Simulation summary

When V_O defect in the interface region of a-La2O3 on a-SiO2 (3.3 Å from interface 2 in a-SiO2, coordinated by 2 Si, EF at the a-La2O3 VBM, chemical potential referenced to O2 molecules) is calculated with HISS (remark: one site in one model; not checked against measurements), the ΔEf, charge state +1 is 4.33 eV and the ΔEf, charge state 0 is 5.41 eV.
When an O atom (bonded to 3 Ga; 2.55 Å from the defect) at an O vacancy holding one H (charge -1; as H on metal; the missing O was bonded to 3 Ga; nearest metals Ga at 1.4 Å, Ga at 1.7 Å, Ga at 2.1 Å, Ga at 3.1 Å and Ga at 3.5 Å) in amorphous Ga2O3 is calculated with r²SCAN (remark: not checked against measurements; a learned potential made the glass; metals trap two of the electrons; without the cell's charged background, about 0.2 eV higher per unit of positive charge; with the core hole its sign may differ), the initial-state O 1s binding energy relative to the average for oxygen in the defect-free film is -0.17 eV and the initial-state O 1s core-level shift (CLS) from the same atom's binding energy in the pristine structure is -0.22 eV.
We ran PBEsol ΔSCF on r²SCAN+rVV10 geometries on a surface Ga atom (bonded to 3 As, and to N of the adsorbate; 0.4 Å below the adsorbate-free surface's top heavy atom) beside intact adsorbed N2H4 on clean GaAs(110) slab (coverage 0.74 × 10¹⁴ cm⁻²) (remark: its lab check passed, but had no case like this; its calibration, in a metal, may not carry over) and found that its Ga 2p3/2 binding energy (referenced to the vacuum level of the adsorbate-free surface, calibrated to one measured line) is 1121.70 eV.
We ran r²SCAN on HSE06 geometries on the N_O–V_Mg complex in MgO in Fm-3m (charge +1, spin 1, about Cs symmetry, nucleus: Mg with 6 O at 2.03 to 2.26 Å, 2.81 Å from the atom with the most spin, mean of 2 alike) (remark: the isotropic part lacks core polarization) and found that its A_iso(²⁵Mg) is -1.21 MHz and its axial component b of the ²⁵Mg hyperfine tensor (A∥ = A_iso + 2b) is -0.28 MHz.
We ran r²SCAN on a freestanding 1.13 nm thick membrane with (110) surface orientation, made of CoSi2 in Fm-3m (thickness: 6 atomic layers, top-side adsorbate: ordered Cl at 5 atoms/nm², temperature: 300 K, transport direction: [001]) (remark: not checked against measurements) and found that its width-normalized ballistic conductance at ΔEF = -0.2 eV is 5.15 G₀/nm, its width-normalized ballistic conductance at ΔEF = -0.1 eV is 5.16 G₀/nm, its width-normalized ballistic conductance at ΔEF = +0.1 eV is 4.93 G₀/nm and its width-normalized ballistic conductance at ΔEF = +0.2 eV is 5.57 G₀/nm.
When the band of the antisymmetric C-H stretch of CH3 bonded to Si (6 modes per cell) at the reacting site after the step SiMe3(NMe2) → SiMe3* + NMe2* on Mo(110) with 0.5 ML O in threefold hollows, (2×1) (supercell cross-section 1.1 nm²) is calculated with GGA-PBEsol (remark: not checked against measurements; the product may have lower forms), the IIR per cell (E ⊥ surface) is 7.1 km/mol.
We ran HISS on the Cl_C–V_Si complex in 4H-SiC (hk pair with h on the C sublattice and k on the Si sublattice, net magnetic moment 1 μB when the charge is 0 and 0 μB when it is -1) (remark: such barriers missed their lab check, and real ones can be far lower) and found that its height of the crossing point above the initial-state minimum in the configuration coordinate diagram, electron capture at q = 0 is 0.45 eV, its Marcus barrier height for electron trapping at the defect with charge 0 is 0.45 eV and its Marcus activation energy for hole capture by the defect in charge state -1 is 1.80 eV.
We ran HSE06-D3(BJ)//r²SCAN+rVV10 on the reaction O-H* + Si(OMe)4 + MeNH2 → O-Si(OMe)3* + MeOH + MeNH2 (first ligand exchange) on α-cristobalite SiO2(101) with 4.9 single silanols per nm² (1.63 nm² cell) (remark: not checked against measurements) and found that its Eco-ads (both molecules, before reaction), negative if bound is -1.91 eV, its reaction energy with reactants and products at infinite separation is -0.81 eV, its reaction energy from separated reactants to separated products at the most favorable site found is -0.98 eV, its ΔE (separated reactants → adsorbed products, before desorption) is -2.30 eV and its E_des (both gaseous products) is 1.48 eV.